Mg3MnTe4 in I-42m, (110) surface | r2SCAN+rVV10 | surface energy: 0.48 J/m2